Task: estimate the HSEsol result for CrOCl (Pmmn).
Answer: spin moment of Cr 2.45 μB